| compound | space group | theory | remark | formation energy [eV per atom] | experiment |
|---|---|---|---|---|---|
| MgTiO3 | #12 | r2SCAN | doubtful: it includes the strain energy of another functional's geometry | -3.20 | MgTiO3 (geikielite, rhombohedral, R-3): formation enthalpy -1573 kJ/mol, or -3.2601 eV/atom (298 K) |
| NaLiSn4As4 | #10 | PBE | - | -0.25 | - |
| CdSnO3 | #155 | PBE | - | -1.38 | - |
| HfSnTe2S2 | #10 | PBE+D3(BJ) | - | -0.76 | - |
| WMoTe4 | #187 | r2SCAN+rVV10 | doubtful: it includes the strain energy of another functional's geometry | -0.19 | - |
| Hf4Sc2FeSb2 | #38 | MACE-MPA-0 (machine-learned potential) | - | -0.41 | - |
| MgSiO3 | #12 | PBEsol | - | -2.88 | MgSiO3 (phase not stated): formation enthalpy -1548 kJ/mol (298 K) |
| Ca3Rh4Sn13 | #223 | LDA | - | -0.57 | - |
| Ti4InC2Sb | #187 | PBE | - | -0.72 | - |
| FeCoNi | C2/m | MACE-MPA-0 (machine-learned potential) | - | 0.02 | - |
| Pt2SSeTe2 | P3m1 | PET-MAD-S 1.6 (machine-learned potential) | doubtful: it includes the strain energy of another functional's geometry | -0.36 | - |
| Pt2AuAg | C2/m | WC | doubtful: it includes the strain energy of another functional's geometry | 0.00 | - |
| Sn2Ge3 | Cm | PBE+D3 | doubtful: it includes the strain energy of another functional's geometry | 0.06 | - |
| ZnHgSTe | #160 | PBE | - | -0.34 | - |
| Ta4C3P | Pm-3m | PET-OMat-S (machine-learned potential) | - | -0.30 | - |
| MoFePtNi | P4mm | PET-OMat-S (machine-learned potential) | - | -0.11 | - |